First-principles data

h-BN (space group P6$_{3}$/mmc, no. 194), boron–nitrogen complex (B$_{N}$–N$_{B}$), lattice fixed at experiment, defect charge 0, C1 symmetry slightly distorted from Cs
functional: PBEsol
minimum B-N bond distance at the defect in the 96-site cell with one k-point: 1.348 Å